First-principles data

MgZn3S2Se2 [Pm] | GGA-PBE | shortest Mg–neighbor distance in the first coordination shell 2.446 Å | first-shell Mg bond distance (max.) 2.534 Å
Cd<sub>2</sub>Mg<sub>2</sub>Se<sub>3</sub>Te [Cm, #8] | GGA-PBE | shortest Mg–neighbor distance in the first coordination shell 2.593 Å | first-shell Mg bond distance (max.) 2.803 Å